Computed values

With PBE+D3(BJ), we obtain for Bi$_{2}$O$_{2}$Te (R$\bar{3}$m) an energy of formation of -0.69 eV/atom.
With r²SCAN, we obtain for WZrSiGe (Pmm2) an energy of formation of -0.16 eV/atom.
As measured, GeSe (Pnma) has a formation enthalpy of -50.3 kJ/mol (298.15 K, fluorine combustion calorimetry). With GGA-PBE, we obtain for GeSe (P6$_{3}$/mmc) (remark: doubtful: it includes the strain energy of another functional's geometry) an energy of formation of -0.16 eV/atom.
Calculations on Al$_{3}$B$_{5}$As$_{8}$ (P3m1) with PBE+D3(BJ) yield an energy of formation of 0.23 eV/atom.